Calculated properties

formula	symmetry	system	method	remark	result
NbVSi	P4/nmm	-	HSE06 hybrid DFT	-	density of states within about 0.2 eV of the Fermi energy 0.360 states/eV per atom
PdPtF6	R-3	uniaxial [0001] strain of -0.5%	HSE06 hybrid DFT	doubtful: it relaxed to a cell whose proportions differ from the given one's by over 8%	density of states within about 0.2 eV of the Fermi energy 0.555 states/eV per atom; energy difference ΔE with respect to the unstrained lattice 0.037 meV atom⁻¹; uniaxial stress σ (positive in tension) -0.156 GPa
TiPSe	Immm	-	GGA-PBEsol	-	density of states within about 0.2 eV of the Fermi energy 0.145 states/eV per atom
AgInSb	P4/nmm	-	HSE06 hybrid DFT	-	density of states within about 0.2 eV of the Fermi energy 0.418 states/eV per atom